Calculated properties

r²SCAN predicts that an O atom (bonded to 1 Ga and 2 Zn; 2.41 Å from the defect) at interstitial H (charge -1; as H on metal; nearest metals Ga at 1.7 Å, Zn at 1.8 Å, Zn at 2.3 Å, Ga at 2.4 Å and Ga at 3.5 Å) in amorphous phase of In-Ga-Zn-O with 1:1:2 cation stoichiometry (remark: such values missed their lab check; a learned potential made the glass; usually not the lowest form at this charge) has a ¹⁷O quadrupole coupling constant (C_Q) of 3.42 MHz and a quadrupolar asymmetry parameter ηQ of 0.80.
HSE06 on r²SCAN geometries gives an In atom (with a share of the trapped electrons; neighbours O at 2.18, 2.21, 2.25 and 2.56 Å; nearest metal In at 3.06 Å; 3.71 Å from the defect) at interstitial H (charge -1; as a hydroxyl; nearest metals Ga at 2.4 Å, In at 2.8 Å, Ga at 2.9 Å, Ga at 3.1 Å and Ga at 3.4 Å) in amorphous In-Ga oxide (In:Ga = 1:2) (remark: such values missed their lab check, which had only other elements; a learned potential made the glass; metals trap two of the electrons, and in HSE06 such forms are almost never as stable as charge +1) a ¹¹⁵In nuclear quadrupole coupling constant (C_Q) of -337 MHz and a quadrupolar asymmetry parameter ηQ of 0.54.